* InAu₂Bi [Pm], neutral bismuth vacancy, 24 atoms/cell: HSE06 hybrid DFT electronic density of states near the Fermi level (within about 0.4 eV) 0.346 states/eV per atom
* Ru₇Co₃ [P-6m2], gallium-on-cobalt substitution (site 2 of 2), doped with 16.7% gallium: DFT (PBEsol) electronic density of states near the Fermi level (within about 0.4 eV) 0.969 states/eV per atom, spin polarization around the Fermi energy -4.18 %, total magnetic moment per cell 5.585 Bohr magnetons, maximum spin magnetic moment on a single atom 1.210 Bohr magnetons
* Hf₆O [R-3], neutral oxygen vacancy, 28 atoms/cell: HSE06 hybrid DFT electronic density of states near the Fermi level (within about 0.4 eV) 0.399 states/eV per atom
* Ti₃Sn₆S₆P₂Se₁₀ [Cm], far configuration: DFT-LDA electronic density of states near the Fermi level (within about 0.4 eV) 0.355 states/eV per atom